r2SCAN+U gives Ba2MgV2Si4O14 [P1] a me* of 37.00 mₑ.